[optB88-vdW//r2SCAN+rVV10] clean (100)-oriented TiN surface, reaction Si2Cl6 → Si(SiCl3)Cl2* + Cl* at a full inhibitor layer of aniline (bound by aniline → C6H6N* + ½ H2; 4.5 per nm²), less one molecule per cell,, 1.78 nm² cell (remark: not checked against measurements; from a constrained structure, not a true saddle; the top may be a constrained point on the way into the layer): transition-state energy (relative to the separated reactants) = -0.14 eV, shift of the transition-state energy by the inhibitor (inhibited less uninhibited surface, each at its best site) = 2.72 eV